According to PBEsol, corundum V2O3 has a D(E) averaged from about 0.4 eV below to about 0.4 eV above E_F of 0.515 states/eV per atom and a spin polarisation near the Fermi level of 24.00 %.

At the PET-OMat-S (machine-learned potential) level, CuAu-I Ga0.5Al0.5As shows a G_H of 39.61 GPa, a VRH-averaged elastic modulus E of 98.28 GPa, a Poisson's ratio (Voigt–Reuss–Hill average) of 0.241, a polycrystalline longitudinal sound velocity of 5.180 km/s, a S-wave velocity of the polycrystalline material of 3.027 km/s and an elastic-constant Debye temperature T_D of 348.1 K.